First-principles data

a-HfO2 (6.7 OH/nm²), reaction O-H* + Hf(NMe2)4 → O-Hf(NMe2)3* + HNMe2 (Hf(NMe2)4 = tetrakis(dimethylamido)hafnium) at a full inhibitor layer of CF3C2H4SH (bound by CF3C2H4SH + OH* → C3H4SF3* + H2O; 3.3 per nm²), 1.19 nm² cell | HSE06-D3(BJ)//r2SCAN+rVV10 (remark: not checked against measurements; one patch of a glass that a learned potential made) | reaction energy to the adsorbed products, relative to the separated reactants -0.26 eV
amorphous SiO2 with 4.1 OH per nm², reaction Mo(CO)6 → Mo(CO)5* + CO at a full inhibitor layer of octylphosphonic acid (bound by OctPO3H2 + OH* → PC8H18O3* + H2O; 4.1 per nm²), 1.45 nm² cell | rev-vdW-DF2//r2SCAN+rVV10 (remark: not checked against measurements; from a constrained structure, not a true saddle; one patch of a glass that a learned potential made; the slab has a lower form) | E_TS − E(separated reactants) 5.98 eV | reaction barrier from the adsorbed state 6.40 eV | inhibitor-induced shift in transition-state energy (inhibited minus uninhibited surface, each at its best site) 5.46 eV
F-terminated TiN(111) (a full F monolayer on the sites of the next N layer), MoCl5 adsorbed, 0.93 nm² cell | r2SCAN+rVV10 | d(Cl_ads–F_surf), shortest 3.06 Å | total Bader charge of the adsorbed molecule -0.39 e
pristine Ru(0001), tricarbonyl(trimethylenemethane)ruthenium adsorbed on a full inhibitor layer of phenol (bound by phenol → C6H5O* + ½ H2; 2.5 per nm²), less one molecule per cell,, 1.57 nm² cell | rev-vdW-DF2//r2SCAN+rVV10 (remark: not checked against measurements) | molecular ΔE_ads (negative for binding) -3.44 eV
pristine W(110), HfCl4 adsorbed on a full inhibitor layer of butanethiol (bound by BuSH → C4H9S* + ½ H2; 6.1 per nm²), less one molecule per cell,, 1.48 nm² cell | r2SCAN+rVV10 (remark: not checked against measurements; the reference layer relaxed to a lower form) | molecular ΔE_ads (negative for binding) -0.44 eV